Computed values

At the DFT-HSE06 level, Ruddlesden–Popper Sr3Ti2O7 in I4/mmm shows a calculated least direct gap of 3.73 eV.
At the DFT-r2SCAN level, La2GdAcO6 in Pm shows a calculated least direct gap of 4.28 eV.
According to DFT-r2SCAN, MgMoO$_{4}$·H$_{2}$O in #70 has a calculated least direct gap of 4.72 eV.
According to DFT-HSE06, InNiAsO$_{6}$ in #102 has a calculated least direct gap of 1.48 eV.
According to HSE06+D3, Zn$_{2}$P$_{2}$Se$_{6}$ (zinc phosphorus triselenide) in #148 has a calculated least direct gap of 2.63 eV, a density of 5.13 g/cm³ and an energy above competing phases of -33 meV/atom.
At the DFT-r2SCAN level, IrMnTiSi in #216 shows a calculated least direct gap of 0.77 eV.
According to DFT-HSE06, Be$_{3}$Te$_{2}$Se in #36 has a calculated least direct gap of 3.24 eV, a density of 4.89 g/cm³ and an energy above competing phases of 26 meV/atom.
According to DFT-r2SCAN, CsBr$_{2}$F in #187 has a calculated least direct gap of 2.44 eV.
According to DFT-HSE06, CsAlS2 in C2/c has a calculated least direct gap of 4.69 eV.
At the DFT-HSE06 level, HgMoO$_{4}$ (mercuric molybdate) in #15 shows a calculated least direct gap of 3.80 eV.
According to DFT-HSE06, InTlBr$_{4}$Cl$_{2}$ in #12 has a calculated least direct gap of 2.73 eV.
At the DFT-HSE06 level, Li$_{2}$PbF$_{6}$ (lithium hexafluoroplumbate(IV)) in #162 shows a calculated least direct gap of 5.45 eV.